Computed values

formula	space group	system	functional	d(Mo–Mo) (most elongated Mo–Mo bond, tensile strain ε = 12.5%) [Å]	d(Mo–Mo) (most elongated Mo–Mo bond, tensile strain ε = 13.9%) [Å]	d(Mo–Mo) (most elongated Mo–Mo bond, tensile strain ε = 15%) [Å]	d(Mo–Mo) (most elongated Mo–Mo bond, tensile strain ε = 16.2%) [Å]	d(Mo–Mo) (most elongated Mo–Mo bond, tensile strain ε = 17.5%) [Å]
molybdenum	Im-3m	ordered Sc-for-Mo substitution (1 per 16 Mo sites), neutral Mo15Sc supercell, space group Pm-3m, uniaxial tension along [100], transverse stresses relaxed	r²SCAN	3.674	3.752	3.809	3.878	3.941